Computed values

crystal & case & theory & remark & result \\
\hline
reaction Al(CH3)2Cl* → Al(CH3)Cl* + CH3* on Al/Ni-terminated NiAl(110) precovered with 3.0 Me-amd per nm² & 1.64 nm² cell, Me-amd: N,N'-dimethylacetamidinate & rev-vdW-DF2 & - & aluminum-carbon distance in the activated complex (bond being broken) 2.40 Å; abs(ν$_{imag}$) at the TS, rigid slab 82 1/cm; net QTAIM charge on the adsorbate in the transition state -0.30 e; ZPE correction to the forward barrier -0.03 eV \\
the reaction AlH2(Cp)* → AlH2* + (Cp)* on Al-terminated D023-ZrAl3(110) & - & rev-vdW-DF2 & - & aluminum-carbon distance in the activated complex (bond being broken) 2.37 Å; abs(ν$_{imag}$) at the TS, rigid slab 38 1/cm; net QTAIM charge on the adsorbate in the transition state -1.17 e; ZPE correction to the forward barrier -0.05 eV \\
surface reaction Al(C$_2$H$_5$)$_2$_ads → Al(C$_2$H$_5$)_ads + C$_2$H$_5$_ads on Ni$_2$Al$_3$(10$\bar{1}$1), Al termination & - & rev-vdW-DF2 & the saddle has no imaginary mode on a rigid slab & aluminum-carbon distance in the activated complex (bond being broken) 2.49 Å; net QTAIM charge on the adsorbate in the transition state -0.53 e; ZPE correction to the forward barrier -0.01 eV \\
Al(CH$_3$CH(CH$_2$)CH$_3$)3Br* + TaBr$_4$* → Al(CH$_3$CH(CH$_2$)CH$_3$)2Br* + Ta(CH$_3$CH(CH$_2$)CH$_3$)Br$_4$* on the Al-terminated Al$_3$Ta(110) surface & - & rev-vdW-DF2 & a much lower path may exist & aluminum-carbon distance in the activated complex (bond being broken) 3.26 Å; C-Ta separation at the saddle point for the nascent bond 3.09 Å; abs(ν$_{imag}$) at the TS, rigid slab 45 1/cm; net QTAIM charge on the adsorbate in the transition state -2.43 e; ZPE correction to the forward barrier 0.05 eV \\
decomposition Al(CH$_3$)I$_2$* → AlI$_2$* + CH$_3$* on CuAl(001) in its η2 phase (Al/Cu-terminated, axes b < c < a) & - & rev-vdW-DF2 & - & aluminum-carbon distance in the activated complex (bond being broken) 2.87 Å; abs(ν$_{imag}$) at the TS, rigid slab 43 1/cm; net QTAIM charge on the adsorbate in the transition state -0.54 e; ZPE correction to the forward barrier -0.02 eV \\
Al(CH$_3$)$_2$ClF* → Al(CH$_3$)ClF* + CH$_3$* on Al/Ru-terminated RuAl(110) & - & rev-vdW-DF2 & the barrier may be too low, as DFT didn't follow the whole path & aluminum-carbon distance in the activated complex (bond being broken) 3.25 Å; abs(ν$_{imag}$) at the TS, rigid slab 53 1/cm; net QTAIM charge on the adsorbate in the transition state -0.78 e; ZPE correction to the forward barrier -0.04 eV \\
the reaction Al(C2H5)3* → Al(C2H5)2* + C2H5* on Al/Rh-terminated RhAl(110) precovered with 4.0 C2H5 per nm² & 1.01 nm² cell & rev-vdW-DF2 & the barrier may be too high, as the path starts above the reactants' lowest state; the layer rearranges into a higher form than its reference, and a lower one may exist; the saddle is mainly another motion than the bond's breaking & aluminum-carbon distance in the activated complex (bond being broken) 2.16 Å; abs(ν$_{imag}$) at the TS, rigid slab 80 1/cm; net QTAIM charge on the adsorbate in the transition state 0.12 e; ZPE correction to the forward barrier 0.00 eV \\
Al(CH$_3$)$_2$(ads) → Al(CH$_3$)(ads) + CH$_3$(ads) on Co(0001) & - & rev-vdW-DF2 & - & aluminum-carbon distance in the activated complex (bond being broken) 2.22 Å; abs(ν$_{imag}$) at the TS, rigid slab 67 1/cm; net QTAIM charge on the adsorbate in the transition state 0.71 e; ZPE correction to the forward barrier 0.00 eV \\